DFT results

| Compound | Symmetry | Case | lab value | Theory | Theoretical band gap [eV] |
|---|---|---|---|---|---|
| BaB2GeO6 | R-3 | -0.75% uniaxial strain along [0001] | - | TM | 4.4 |
| Hf2S3Te | P3m1, trigonal | - | - | rev-vdW-DF2 | 0.0 |
| Ag2HgSnSTe3 | Cm, monoclinic | 8 GPa | - | LDA | 0.0 |
| calcium hexafluorosilicate | R-3, rhombohedral | - | - | HSE06 | 10.2 |
| GaAl2P3 | I-4m2 | -1% biaxial strain in the (001) plane | - | SCAN | 1.8 |
| TaRhFe | P63/mmc, hexagonal | - | - | r2SCAN | 0.0 |
| SrLi2GeS2Se2 | C2, monoclinic | - | - | HSE06 | 2.7 |
| ZrNb2Si2 | P4/mbm, tetragonal | - | - | HSE06 | 0.0 |
| ScBrCl2 | P1 | - | - | GW (G0W0 from HSE06) | 6.4 |
| AlGa3P2Sb2 | C2 | -3% biaxial strain in the (100) plane | - | HSE06 | 1.6 |
| TlInCl3 | R3, rhombohedral | +0.75% (0001) biaxial strain | - | HSE06 | 2.7 |
| Ti2NbV2Fe | C2/m, monoclinic | biaxially strained by -4.5% in the (100) plane, cell otherwise fixed | - | r2SCAN+rVV10 | 0.0 |
| LiRuF6 | P312, trigonal | +1% (11-20) biaxial strain | - | vdW-DF-C09 | 0.8 |
| CaC2N2Se2 | C2/c, monoclinic | under uniaxial strain of +2.4% in the [010] direction | - | HSE06 | 4.0 |
| CsZnAs | P4/nmm | - | - | HSE06 | 0.5 |
| LaY3Pd4O10 | Pm, monoclinic | - | - | r2SCAN | 1.5 |
| Sn2Ge3Se6 | C2, monoclinic | - | - | HSE03 | 0.0 |
| Fe2AlSi | Fm-3m, cubic | - | - | TM | 0.0 |
| KNaO | P4/nmm, tetragonal | - | - | evGW0@PBEsol | 4.5 |
| YRu2In2C | P4/mmm | - | - | LDA | 0.0 |
| Mg6IrRh2Cu3 | C2/m, monoclinic | 6 GPa | - | HSE06 | 0.0 |
| Al4GeO8 | C2/m, monoclinic | - | - | HSE06 | 6.0 |
| Na2PbI4 | Cmmm | -2.4% biaxial strain in the (001) plane | - | HSE06 | 3.4 |
| Be2SnZn2Te5 | Imm2 | - | - | PBEsol | 0.5 |
| Na3NbSe4 | I-43m, cubic | - | - | r2SCAN | 1.6 |
| LiZrRhSn | F-43m, cubic | -2.25% (001) biaxial strain | - | HSE06 | 1.8 |
| In2Ga3N3Sb2 | R3m, rhombohedral | - | - | HSE06 | 0.0 |
| tetragonal PdO | P42/mmc | +2% uniaxial strain along [001] | unstrained PdO (P42/mmc): band gap 0.8 eV | PBEsol+DMFT | 0.0 |
| WVS3Te | P3m1, trigonal | - | - | r2SCAN+D3(BJ) | 0.0 |
| CaTi2Ir2 | I4/mmm | - | - | HSE12s | 0.0 |
| aluminum telluride | Cc, monoclinic | 2 GPa | Al2Te3 (phase not stated) at ambient pressure: band gap 2.4 eV | M11-L | 2.0 |
| rock-salt zinc oxide | - | +5.4% [110]/[001] shear strain | unstrained ZnO (wurtzite, P63mc): band gap 3.35 eV (300 K, direct) | HSE03 | 2.3 |